DFT results

DFT-r2SCAN gives AgZnVO4 [I-4] a NLO coefficient d_powder of 7.17 pm/V, a maximum SHG coefficient d for parallel pump and harmonic polarizations of 9.79 pm/V and a nonlinear optical Miller delta δ_M of 0.294 pm/V. DFT-r2SCAN gives Zn4P6N12Te [I-43m] a NLO coefficient d_powder of 2.65 pm/V, a maximum SHG coefficient d for parallel pump and harmonic polarizations of 3.62 pm/V, a refraction index of 2.106 and a nonlinear optical Miller delta δ_M of 0.065 pm/V. DFT-r2SCAN predicts that ZnIn2SnO6 [R3] has a NLO coefficient d_powder of 1.60 pm/V, a maximum SHG coefficient d for parallel pump and harmonic polarizations of 2.43 pm/V and a nonlinear optical Miller delta δ_M of 0.042 pm/V. DFT-r2SCAN predicts that Ba2MgBiSb [Cmc21] has a NLO coefficient d_powder of 12.1 pm/V, a maximum SHG coefficient d for parallel pump and harmonic polarizations of 20.9 pm/V and a nonlinear optical Miller delta δ_M of 0.021 pm/V. DFT-r2SCAN gives In(NO3)3 [Cc] a NLO coefficient d_powder of 1.43 pm/V, a maximum SHG coefficient d for parallel pump and harmonic polarizations of 2.93 pm/V and a nonlinear optical Miller delta δ_M of 0.627 pm/V. DFT-r2SCAN gives SrCaZnAsP [Cmc21] a NLO coefficient d_powder of 6.64 pm/V, a maximum SHG coefficient d for parallel pump and harmonic polarizations of 12.4 pm/V and a nonlinear optical Miller delta δ_M of 0.015 pm/V. DFT-r2SCAN predicts that La3Ga5SnO14 [P321] has a NLO coefficient d_powder of 1.59 pm/V, a maximum SHG coefficient d for parallel pump and harmonic polarizations of 2.30 pm/V and a nonlinear optical Miller delta δ_M of 0.073 pm/V. DFT-r2SCAN gives AsPS3 [Ima2] a NLO coefficient d_powder of 12.0 pm/V, a maximum SHG coefficient d for parallel pump and harmonic polarizations of 29.3 pm/V and a nonlinear optical Miller delta δ_M of 0.199 pm/V. DFT-r2SCAN predicts that AlSiAsS [P3m1] has a NLO coefficient d_powder of 13.4 pm/V, a maximum SHG coefficient d for parallel pump and harmonic polarizations of 18.9 pm/V and a nonlinear optical Miller delta δ_M of 0.060 pm/V. DFT-r2SCAN gives orthorhombic CdP2 a NLO coefficient d_powder of 22.0 pm/V, a maximum SHG coefficient d for parallel pump and harmonic polarizations of 37.0 pm/V and a nonlinear optical Miller delta δ_M of 0.047 pm/V. DFT-r2SCAN predicts that Li4(BH4)(NH2)3 [I213] has a NLO coefficient d_powder of 0.02 pm/V, a maximum SHG coefficient d for parallel pump and harmonic polarizations of 0.03 pm/V, a refraction index of 1.593 and a nonlinear optical Miller delta δ_M of 0.006 pm/V. DFT-r2SCAN gives SrZrGe2O7 [C2] a NLO coefficient d_powder of 1.16 pm/V, a maximum SHG coefficient d for parallel pump and harmonic polarizations of 1.67 pm/V and a nonlinear optical Miller delta δ_M of 0.080 pm/V.